Computed values

Q: What does optB88-vdW//rev-vdW-DF2 give for the reaction MoH2Cp2* → MoH2(cyclo[CCHCHCHCH])(Cp)* + H* on Mo(110) precovered with 11.4 H per nm² (slab area 1.75 × 10⁻¹⁴ cm² per cell) (remark: the same calculation in rev-vdW-DF2 missed its lab check on clean surfaces' barriers; an adsorbed state may be short-lived; the barrier may be far too high, as the path may not begin at the reactant's lowest pose)?
A: The Ea from the adsorbed reactant is 1.01 eV.

Q: What does rev-vdW-DF2 give for the reaction Ru(MeCp)2* → Ru(cyclo[C(CH2)CHCHCHCH])(MeCp)* + H* on Ru(0001) (remark: this method missed its lab check)?
A: The Ea from the adsorbed reactant is 0.43 eV and the ETS relative to the gas-phase reactant is -0.86 eV.